Simulation summary

We ran r²SCAN+rVV10 on Bi₂NbO₄Cl₃ (space group P2₁/m) and found that its energy of formation is -1.90 eV/atom.
We ran r2SCAN on Eu4Hf13N21 (space group C2/m) and found that its energy of formation is -1.80 eV/atom.
When Mg31GeTe24S8 (space group Cmm2) is calculated with HSEsol, the energy of formation is -1.08 eV/atom.
When scandium selenide (Sc₃Se₄) (space group I4/mmm) is calculated with r2SCAN, the energy of formation is -1.91 eV/atom.
We ran r2SCAN on KTl3Cr2V2F12 (space group P-4m2) and found that its energy of formation is -2.64 eV/atom.
We ran r²SCAN+rVV10 on Bi₂SiS₄ (space group Ccce) and found that its energy of formation is -0.48 eV/atom.
When Sc₄Rh₃Sn intermetallic (space group P4/mmm) is calculated with r2SCAN, the energy of formation is -0.94 eV/atom.
When Ca12Te4O25 (space group P1) is calculated with r2SCAN, the energy of formation is -2.53 eV/atom.
We ran r2SCAN on LiPt2Al4 (space group R-3m) and found that its energy of formation is -0.94 eV/atom.
When rubidium lithium telluride (RbLi₂Te) (space group R3m) is calculated with r²SCAN+rVV10, the energy of formation is -0.77 eV/atom.
When FeNi₃ intermetallic (space group I4/mmm) is calculated with r2SCAN, the energy of formation is -0.10 eV/atom.
When magnesium cadmium oxide (MgCd₄O₅) (space group C2/m) is calculated with r2SCAN, the energy of formation is -1.56 eV/atom.
We ran r2SCAN on tungsten rhenium aluminum silicide (W₈ReAl₂Si₆) (space group I4mm) and found that its energy of formation is -0.21 eV/atom.
When GaGeH3CO3 (space group P-31c) is calculated with r²SCAN+D4, the energy of formation is -1.13 eV/atom.
We ran r²SCAN+rVV10 on sodium tetrasilicate (Na₂Si₄O₉) (space group P4̄2₁m) and found that its energy of formation is -2.79 eV/atom.
When Ni(BF₄)F (space group I4̄) is calculated with r²SCAN+U, the energy of formation is -2.71 eV/atom.
We ran r2SCAN on titanium zinc nitride (Ti₂ZnN) (space group Cmcm) and found that its energy of formation is -1.18 eV/atom.
We ran r2SCAN on iridium gallium germanide (Ir₂GaGe₂) (space group P4̄c2) and found that its energy of formation is -0.28 eV/atom.
We ran r2SCAN on AlN (space group F-43m) and found that its energy of formation is -1.61 eV/atom. As measured, AlN (P63mc) has a formation enthalpy of -318 kJ/mol, or -1.648 eV/atom (298.15 K).
We ran r²SCAN+rVV10 on lithium zinc indium sulfide (LiZn₃InS₅) (space group I4̄) and found that its energy of formation is -1.01 eV/atom.
We ran r2SCAN on Pt₂GaGeSe₈ (space group P2/m) and found that its energy of formation is -0.38 eV/atom.
We ran HSE06 on RaAg₂SiS₄ (space group I4̄2m) and found that its energy of formation is -1.01 eV/atom.
When mercury platinum sulfide (HgPt₃₅S₃₆) (space group Pmmm) is calculated with r²SCANh, the energy of formation is -0.60 eV/atom.
We ran r²SCAN+rVV10 on WO2F2 (space group P-1) and found that its energy of formation is -2.60 eV/atom.